Calculated properties

Crystal	Space group	Case	Method	Remark	Result
Ti3VSi2Ge2	Pmmm	neutral V-on-Ti antisite (site 2 of 3), 32-atom cell	DFT (r2SCAN)	-	density of states within about 0.4 eV of the Fermi level 0.602 states/eV per atom
Ca$_{3}$Ge$_{2}$In$_{3}$Rh	-	film, in (10$\bar{1}$0) orientation,, about 13 Å thick, orientation given in the ordered crystal's axes, with barium in place of the outermost calcium	DFT-PBEsol	-	mean distance to the nearest neighbour 2.866 Å; height between the outermost atoms 12.26 Å; distance from a replaced site to the nearest atom of the rest of the film 3.190 Å
La6PtZn5	C2/m	-	r²SCAN+D3(BJ)	-	density of states within about 0.4 eV of the Fermi level 0.775 states/eV per atom
Al$_{3}$CuPt$_{4}$Sr$_{2}$	P$\bar{4}$m2	Ni atom occupying a Cu lattice site, on 1 of 4 sublattice sites	rev-vdW-DF2	-	density of states within about 0.4 eV of the Fermi level 0.495 states/eV per atom
FePt$_{3}$	P4/mmm	-	PBEsol+DMFT	-	largest lasting moment of a d shell in the paramagnet 2.874 μB; largest instantaneous moment of a d shell 3.022 μB
Co8CN3	C2/m	-	PET-OMat-S (machine-learned potential)	-	transverse speed of sound in a polycrystal 3.679 km/s; elastic Debye temperature 586.1 K
CrHO$_{2}$	Cc	neutral Cr vacancy, 32 atoms per supercell, pure elements as reference	WC	doubtful: it includes the strain energy of another functional's geometry	formation energy 4.80 eV
(001)-oriented Au$_{6}$MgZn$_{5}$ surface	Immm	13.1 Å slab	DFT-PBEsol	-	surface energy 1.02 J/m2
VMoSi	-	(10-10) film, about 12 Å thick (on the ordered crystal's own axes), with Nb for the outermost V	DFT (r2SCAN)	-	theoretical band gap 0.00 eV
CaLaN$_{4}$	C2	-	hybrid DFT (HSE06)	-	density of states within about 0.4 eV of the Fermi level 0.366 states/eV per atom
(100)-oriented BrCl$_{2}$RbSr surface	P4/mbm	7.6 Å slab	hybrid DFT (HSE06)	-	mean distance to the nearest neighbour 2.954 Å; distance between the film's outermost nuclei 6.643 Å; shortest distance between two atoms 2.735 Å
GaIn$_{6}$Sb$_{7}$	P1	-	PBE0	-	theoretical widest gap near the Fermi level 0.930 eV; theoretical gap between filled and empty levels 0.930 eV
(101)-oriented tetragonal AgO$_{3}$Ta surface	-	9.6 Å slab	hybrid DFT (HSE06)	-	surface energy 0.76 J/m2
Sr2Pd5P2	P4/mmm	neutral P vacancy, 36-atom cell	DFT (r2SCAN)	-	mean outward shift of the defect site's first shell of neighbours 0.134 Å; largest shift of a host atom 0.931 Å
Ca$_{4}$SSb$_{2}$	I$\bar{4}$2d	neutral Ca interstitial, 28-atom supercell	DFT (r2SCAN)	-	largest shift of a host atom 0.482 Å
antiperovskite Ca$_{3}$OSn	Pm$\bar{3}$m	C atom occupying an O lattice site, on 1 of 8 sublattice sites	DFT-PBEsol	-	substitution energy 7.46 eV
Ta2AlC MAX phase	P63/mmc	neutral B interstitial, 32-atom cell	revTPSS	-	density of states within about 0.4 eV of the Fermi level 0.355 states/eV per atom
(11$\bar{2}$0)-oriented ordered Mg$_{0.4}$Zn$_{0.6}$S$_{0.6}$Te$_{0.4}$ surface	R3m	8.2 Å slab	PET-OMAD-S (machine-learned potential)	-	surface energy 0.35 J/m2
L12 Pd$_{3}$Ti	-	Si atom occupying a Pd lattice site, on 1 of 24 sublattice sites	DFT-PBEsol	-	density of states within about 0.4 eV of the Fermi level 1.047 states/eV per atom
(11$\bar{2}$0)-oriented ordered Mg$_{0.25}$Cd$_{0.75}$S$_{0.5}$Se$_{0.5}$ surface	R3m	4.2 Å slab	HSE03	doubtful: it includes the strain energy of another functional's geometry	surface energy 0.31 J/m2
ordered HfS$_{1.2}$Se$_{0.4}$Te$_{0.4}$	Cm	Lu atom occupying a Hf lattice site (next to 4 S, 1 Se and 1 Te), on 1 of 10 sublattice sites	rev-vdW-DF2	doubtful: it includes the strain energy of another functional's geometry	substitution energy -0.53 eV
(001)-oriented TeTi$_{2}$ surface	C2/m	9.4 Å slab	v2-sregTM	-	work function 3.76 eV
Al$_{4}$Cu$_{2}$Ni$_{3}$Pt	P3m1	-	hybrid DFT (HSE06)	-	density of states within about 0.4 eV of the Fermi level 0.358 states/eV per atom
AgNi$_{4}$PdSn$_{8}$	C2/m	-	hybrid DFT (HSE06)	-	volume 19.3 Å³/atom
Al$_{6}$Ni$_{5}$Ru	Cmmm	-	DFT-PBEsol	-	density of states within about 0.4 eV of the Fermi level 0.466 states/eV per atom
(001)-oriented Cs$_{2}$F$_{4}$Hg surface	I4/mmm	7.1 Å slab	hybrid DFT (HSE06)	-	theoretical band gap 3.98 eV
MgZnO2	P-4m2	(100) surface, 8.1 Å film	PBEsol+D3(BJ)	-	electron affinity 3.65 eV
C$_{4}$N$_{6}$Ni	P4$_{2}$/mnm	Ga atom occupying a Ni lattice site, on 1 of 4 sublattice sites	hybrid DFT (HSE06)	-	theoretical widest gap near the Fermi level 3.080 eV; theoretical gap between filled and empty levels 0.000 eV; net spin moment of the cell 5 μB; largest spin moment on one atom 1.705 μB
(110)-oriented Al$_{2}$CrIr surface	Fm$\bar{3}$m	6.4 Å slab	DFT (LDA)	-	theoretical band gap 0.00 eV
Ge$_{3}$NiTi$_{4}$	I4/mcm	-	HISS	-	density of states within about 0.4 eV of the Fermi level 0.374 states/eV per atom; spin polarisation near the Fermi level 1.36 %; largest spin moment on one atom 0.835 μB
(110)-oriented PtTa$_{5}$W$_{4}$ surface	P4/mmm	4.6 Å slab	DFT (r2SCAN)	-	theoretical band gap 0.00 eV
CoFeMnNi$_{2}$Pd$_{2}$Pt$_{5}$	Pm	-	MACE-MPA-0 (machine-learned potential)	-	shear modulus (Hill average) 74.90 GPa; Young's modulus (Hill average) 199.6 GPa; highest zone-centre vibration of the computed cell 263.5 cm⁻¹; energy of mixing from MnCoFe6Pd2Ni2 and MnCoPt6Pd2Ni2 in the Pm structure 8.789 meV/atom; Poisson's ratio (Hill average) 0.332; longitudinal speed of sound in a polycrystal 4.550 km/s